Computed values

formula	symmetry	theory	elongation of the equilibrium morphology	degree of flatness of the equilibrium particle shape	relative area of the most exposed facet family in the Wulff construction [%]	average surface energy of the equilibrium crystal shape [J/m2]	formation energy at a particle size of 5 nm [eV atom⁻¹]	equilibrium crystal shape (ECS) sphericity Ψ
AsIn$_4$Te$_3$	I4/mmm	r²SCAN+rVV10	1.08	1	49	0.43	-0.230	0.91
mu-Co$_7$Nb$_6$	-	DFT-r2SCAN	1	1.03	27	2.68	0.204	0.98